According to PBE0-D3(BJ), gaseous Be(OH)2 has an interatomic distance between the central beryllium atom and the oxygen atom of the ligand of 1.424 angstrom, an intrinsic atomic orbital charge on the central Be of 1.67 e and a Bader charge of the central Be atom of 1.74 e.
According to PBE0-D3(BJ), gaseous Be(OMe)2 has an interatomic distance between the central beryllium atom and the oxygen atom of the ligand of 1.405 angstrom, an intrinsic atomic orbital charge on the central Be of 1.67 e and a Bader charge of the central Be atom of 1.73 e.